Computed values

transition-state theory on r2SCAN+rVV10 (no better than guessing on published processes) predicts that the initial uptake of MoCl5 after the inhibitor aniline (100 Pa; a full layer wherever it stays) on bare Mo(110) versus amorphous Si3N4 with 4.3 NH2 and 4.3 NH per nm² (precursor at 10 Pa) (remark: this method missed its lab check on sticking probabilities; first steps on ideal surfaces, not a film's selectivity; one patch of a glass that a learned potential made; the slab has a lower form; this approach missed its lab check on selectivity; uptake on Si3N4 may be too high) has a base-10 logarithm of the uptake rate on Mo(110) relative to Si<sub>3</sub>N<sub>4</sub> at 250 °C of 0.0.